amorphous SiO2 surface with 1.4 free OH/nm², etch step (*O)2SiF2 + HF(g) + NH3(g) → (*O)SiF3 + *OH + NH3(g) (HF breaking the Si-O back bond, with NH3 as the proton's relay; once the site has reacted with 1 HF), Si site with initial bond lengths Si-F 1.58, 1.58 Å and Si-O 1.59, 1.60 Å, breaking the 1.60 Å bond, 1.45 nm² cell | RPBE//r²SCAN+rVV10 (remark: r2SCAN+rVV10 missed its lab check on barriers; a better way to the gas may need less; a higher saddle may lie on the way; no saddle was found; one patch of a glass that a learned potential made; one site of one small amorphous model; the surface is metastable, as it has a lower form) | activation energy relative to the start of the reaction path 0.29 eV
uncovered amorphous InGaZnO4, band of the antisymmetric C-H stretch of CH3 bonded to Al (4 modes per cell) at the reacting site before the step AlMe2* → AlMe* + Me* (earlier: AlMe3 monomer dissociates at its bond to Me), cell area 1.2 nm² | DFT (PBEsol) (remark: such values missed their lab check in r2SCAN+rVV10; one small patch, and a learned potential made the glass) | intensity-weighted mean harmonic frequency 3009 cm-1